First-principles data

| Compound | Symmetry | System | Theory | Result |
|---|---|---|---|---|
| SrCaSbI | P4/mmm, tetragonal | (110) surface, film thickness 6.6 Å | PBE+D3(BJ) | IP 3.9 eV |
| MgCdS2 | P3m1, trigonal | - | r²SCAN | a-axis lattice constant 4.091 Å; cell length c 6.627 Å; crystallographic density Dx 3.473 g/cm3; average nearest-neighbour interatomic distance 2.474 Å; minimum distance between any two atoms 2.449 Å |